Task: estimate the DFT-r2SCAN result for Zn2SrSi2 (I4/mmm, tetragonal).
Answer: EFG Vzz (Sr) 2.51 ×10²¹ V/m², Sr-site field-gradient asymmetry parameter 0.00, magnitude of the Sr quadrupole coupling constant 18.5 MHz, highest pure quadrupole resonance frequency of strontium 3.09 MHz, EFG Vzz (Zn) -2.64 ×10²¹ V/m² and Zn-site field-gradient asymmetry parameter 0.00